Calculated properties

[r2SCAN, from the Fermi surface] UAl₃ (P6₃/mmc, #194): average plasma frequency = 2.51 eV
[r2SCAN, from the Fermi surface] NbRh (P4/mmm, #123): average plasma frequency = 7.68 eV
[r2SCAN, from the Fermi surface] Ni₉Si (P1̄, #2): average plasma frequency = 4.68 eV
[r2SCAN, from the Fermi surface] Ti₃TaNi₁₂ (P6̄m2, #187): average plasma frequency = 2.12 eV
[r2SCAN, from the Fermi surface] FeAl (P2₁/m, #11): average plasma frequency = 2.82 eV
[r2SCAN, from the Fermi surface] La2Ir3Al9 (Cmcm): average plasma frequency = 2.95 eV
[r2SCAN, from the Fermi surface] TiTa₃Ni₁₂ (P4/mmm, #123): average plasma frequency = 4.04 eV
[r2SCAN, from the Fermi surface] BaIr₂Al₉ (P6/mmm, #191): average plasma frequency = 3.28 eV